At the rev-vdW-DF2//r²SCAN+rVV10 level, imidazole adsorbed on amorphous SiO2 with 2.1 OSiMe3 and 2.1 OH per nm² (coverage 0.69 per nm², intact) (remark: not checked against measurements; distant slab atoms move, so it may depend on the cell's size; one small patch, and a learned potential made the glass; the surface is metastable, as it has a lower form) shows an adsorption energy (negative if bound) of -0.77 eV.
According to DFT-r2SCAN, the recoil ejection of SiF2 from the surface of Si0.5Ge0.5(100)-(2×1), with one H on each dimer atom, then modified (added HF: 1.6 per nm²) (kick along the outward normal to the group SiF2 as a whole, which has 1 Si-Si and 1 Si-Ge bonds to the surface and whose Si lies 1.45 Å below the highest atom, 1.22 nm² cell at 0 K) has a length of its Si-Si bond to the surface (before the kick) of 2.34 Å, a length of its Si-Ge bond to the surface (before the kick) of 2.37 Å, a mean Si-F bond length within the group (before the kick) of 1.60 Å and a total Bader charge of the group (before the kick) of -0.08 e.
At the DFT-r2SCAN level, a Ga atom (bonded to 4 O; 3.61 Å from the defect) at an O vacancy holding two H (charge 0; as two H on metals; the missing O was bonded to 2 In and 1 Zn; nearest metals In at 2.1 Å, In at 2.5 Å, Zn at 2.5 Å, Zn at 2.6 Å and Zn at 3.7 Å) in amorphous InGaZnO4 with a low mass density of 4.75 g cm⁻³ (remark: not checked against measurements; a learned potential made the glass; with the core hole its sign may differ) shows an initial-state Ga 1s binding-energy shift (relative to its element's mean in the defect-free film) of 0.33 eV and an initial-state Ga 1s binding-energy shift (relative to the same atom without the defect) of -0.06 eV.
According to ωB97X-D3(BJ), gaseous c-C4H7F (name: fluorocyclobutane) has a C-F bond length of 1.386 Å, a shortest C-H bond length of 1.089 Å, a longest C-H bond length of 1.094 Å, a shortest C-C bond length of 1.531 Å and a longest C-C bond length of 1.550 Å.
According to RPBE ΔSCF on r²SCAN+rVV10 geometries, a surface Mo atom (bonded to 10 Mo, and to O and Mo of the adsorbate; level with the adsorbate-free surface's top heavy atom; one of 3 alike) beside the adsorbed product of the step MoO2Cl* → MoO2* + Cl* (earlier: MoO2Cl2 dissociates at its bond to Cl) on clean Mo(110) surface (coverage 0.89 per nm²) (remark: its lab check passed, but had no case like this; the product may have lower forms) has a core-level Mo 3d5/2 binding energy (from the Fermi level, calibrated to one measured line) of 227.84 eV and a core-level Mo 3d5/2 binding-energy shift (relative to the substrate's own line) of -0.06 eV.
According to r²SCAN+rVV10, the reaction [C5H7O2]* + Mo(C6H6)2 → [C5H7O2]Mo(C6H6)* + C6H6 at a full inhibitor layer of acetylacetone (enol) (bound by Hacac → C5H7O2* + ½ H2; 3.4 per nm²), less one molecule per cell, on clean TiN(100) surface (1.78 nm² cell) (remark: not checked against measurements; a structure isn't fully relaxed; the top may be a constrained point on the way into the layer) has a transition-state energy (relative to the separated reactants) of 1.20 eV.
According to scalar-relativistic r²SCAN, a neutral Cs atom interacting with a neutral Ir atom in vacuum (lowest electronic state found, the interaction energy over the bare nuclei's repulsion) (remark: not checked against measurements; lacks spin-orbit coupling, which matters here) has a screening function (1.2 Å apart) of 0.00262, a screening function (1.3 Å apart) of 0.00179, a screening function (1.4 Å apart) of 0.00121, a screening function (1.5 Å apart) of 0.000802, a screening function (1.6 Å apart) of 0.000514 and a screening function (1.8 Å apart) of 0.000173.
According to rev-vdW-DF2//r²SCAN+rVV10, the ligand transfer F* + SiHCl(CH3)2 → Cl* + SiHF(CH3)2, which hands Cl to a top Mg atom (originally bonded to 5 F) on MgF2(110) slab (1.58 nm² cell) (remark: not checked against measurements) has an adsorption energy before reaction (negative if bound) of -0.87 eV and a reaction energy (from the separated reactants to the adsorbed products, before desorption) of -0.40 eV.
According to r²SCAN+rVV10, wurtzite-structure ZnO containing 4.17 at.% sodium and 4.17 at.% boron relative to total cations (stress-free, one quasi-random Zn44Na2B2O48 cell, single domain) (remark: not checked against measurements) has an elastic constant C11 of 204 GPa, an elastic constant C12 of 127 GPa, an elastic constant C13 of 114 GPa, an elastic constant C33 of 221 GPa and an elastic constant C44 of 37 GPa.
At the LAK on r²SCAN geometries level, an O atom (neighbours Ga at 1.85 Å (which has 4 O), Ga at 1.85 Å (4 O), Zn at 1.89 Å (3 O); 2.84 Å from the defect) at an O vacancy (charge 0; the missing O was bonded to 2 Ga and 1 Zn; nearest metals Ga at 1.5 Å, Ga at 1.8 Å, Zn at 2.7 Å, Ga at 3.4 Å and Zn at 3.5 Å) in amorphous In-Ga-Zn-O (In:Ga:Zn = 1:3:2) (remark: such values missed their lab check; a learned potential made the glass) shows a quadrupole coupling C_Q of ¹⁷O of 5.15 MHz and a field-gradient asymmetry η of 0.24.
At the optB88-vdW on rev-vdW-DF2 geometries level, an ordered monolayer of the amine C18H39N (R-NH2 → RNH2*, R = octadecyl) on bare Cu(100) surface (remark: this kind of calculation missed its lab check; at one density or more, not every molecule is bonded to the surface) shows a packing density with the lowest energy per molecule (out of 3.94, 4.51 and 5.26) of 3.94 molecules/nm².
According to PBE0-D3(BJ)/SMD//B3LYP-D4, the aqueous cleavage of the Si-H bond of SiH(SiH3)2-H (a cluster model of silicon) by water (helped by F⁻) (3 further explicit waters, etchant at 1 mol/L, associative path) (remark: this method missed its lab check; the change with temperature is unreliable) has a log10 of the Eyring rate per bond in s⁻¹ (80 °C, 1 mol/L of etchant) of -4.0.
According to rev-vdW-DF2, CH3C(C)CHC* on Ru(0001) (remark: this method missed its lab check) has a formation energy (against CH4(g) and H2(g)) of 3.77 eV.
According to RPBE ΔSCF on r²SCAN+rVV10 geometries, a Ru atom (bonded to 4 O, and to Ni of the surface) of intact adsorbed RuO4 on clean NiSi(010) (Pnma setting, b the shortest axis) (coverage 0.89 per nm²) (remark: its lab check passed, but had no case like this; the thin slab distorts; the surface is metastable, as it has a lower form; partly dissociated, with a bond stretched by over 18%; its calibration, in a metal, may not carry over; at best metastable, as a reacted form is lower; about the mean of a spin-split line; less sure for a transition metal in a compound) has a core-level Ru 3d5/2 binding energy (from the Fermi level, calibrated to one measured line) of 280.70 eV.
At the HSE06-D3(BJ)//r²SCAN+rVV10 level, the reaction H* + H* → H2(g) (recombinative desorption) at neighbouring atoms of two dimers in one row (Si-H and Si-H) on H-covered Si(001)-2×1, with one Sn atom as the first atom's partner in its dimer (2.36 nm² cell) (remark: not checked against measurements) shows a reaction energy (to the separated products) of 2.34 eV, a reaction energy (to the adsorbed products, before desorption) of 2.26 eV and a desorption energy of the gaseous product of 0.08 eV.
According to rev-vdW-DF2, solid W(NtBu)2(py)2Cl2 (molecular crystal, space group Pna21, 4 formula units per primitive cell) (remark: this method missed its lab check on differences between like compounds; this functional's sublimation energies depend on the pseudopotentials) has a static sublimation energy (no vibrations) of 155.4 kJ/mol, a sublimation enthalpy at 298 K (estimated as the static energy minus 2RT) of 150.5 kJ/mol, an energy to separate the crystal into unrelaxed molecules of 164.4 kJ/mol and an energy change of a free molecule on relaxing from its shape in the crystal of -8.9 kJ/mol.
At the ωB97M(2)//PBE0-D3(BJ) level, the gas-phase reaction BMe2(NiPr2) → BMe2(NHiPr) + propene (remark: not checked against measurements) shows an activation enthalpy at 298 K (one step) of 340.7 kJ/mol.
According to r²SCAN ΔSCF on r²SCAN+rVV10 geometries, a Cl atom (bonded to B) of intact adsorbed BCl3 on pristine (-111) facet of m-HfO2 (coverage 0.76 per nm²) (remark: not checked against measurements) has a core-level Cl 2p3/2 binding-energy shift (relative to Cl bonded to B in gaseous BCl3) of -2.58 eV, an initial-state part of the Cl 2p3/2 shift (relative to Cl bonded to B in gaseous BCl3) of -1.40 eV and a final-state (screening) part of the Cl 2p3/2 shift (relative to Cl bonded to B in gaseous BCl3) of -1.18 eV.
At the rev-vdW-DF2 level, the reaction CH3CH2CH* → CH3CH2C* + H* on Ni-terminated δ-Ni2Si(100) (axes b < a < c) (remark: this method missed its lab check) shows an activation barrier from the adsorbed reactant of 0.69 eV.
At the r²SCAN with semicore states level, an O atom (bonded to 3 Ga at 1.86 to 1.95 Å) (the highest in coupling of 3 such) in amorphous Ga2O3 (defect-free, quenched sample 1) (remark: such values missed their lab check; a learned potential made the glass) shows a quadrupole coupling C_Q of ¹⁷O of 6.25 MHz.
According to LC-ωPBE-D3(BJ)/SMD//B3LYP-D4, the aqueous cleavage of the Si-O bond of SiH2(OH)-OSiH3 (a cluster model of hydrogen silsesquioxane) by HF (3 further explicit waters, etchant at 1 mol/L, associative path) (remark: this method missed its lab check; the change with temperature is unreliable) has a log10 of the Eyring rate per bond in s⁻¹ (80 °C, 1 mol/L of etchant) of 4.5.
According to r²SCAN+rVV10, a Si atom (in C4H13NSi2; bonded to N and 2 C, and to Ir of the surface; one of 2 alike) of reacted SiMe3(NHSiMe3) (split into C4H13NSi2 (on Ir) and 2 × CH3 (on Ir)) on clean Ir(111) surface (coverage 0.98 per nm²) (remark: other products may be lower) has a bond length Si-N of 1.79 Å, a shortest bond length Si-C of 1.88 Å, a longest bond length Si-C of 1.89 Å, a bond length Si-Ir (to the surface) of 2.36 Å and a height above the adsorbate-free surface's top heavy atom of 2.4 Å.
At the rev-vdW-DF2 level, an ordered monolayer of the thiol C18H38S (R-SH → RS* + ½ H2, R = octadecyl) on bare Au(111) surface (3.92 molecules per nm², 2 per cell) (remark: without the metal adatoms that real thiolates bind; without the herringbone reconstruction) shows a number of gauche bonds in the tails of 0 per cell, a mean number of bonds to the surface of 2 per molecule and a mean bond length from the molecule's S to the surface's Au of 2.47 Å.
At the optB88-vdW//rev-vdW-DF2 level, the reaction Cu(acac)2* → Cu(CH3C(O)CHC(CH2)O)(acac)* + H* on Al-terminated θ-CuAl2(001) precovered with 1.1 acac per nm² (1.83 nm² cell, acac: acetylacetonate) (remark: the same calculation in rev-vdW-DF2 missed its lab check on clean surfaces' barriers; it may split as it lands) shows an activation barrier from the adsorbed reactant of 0.87 eV.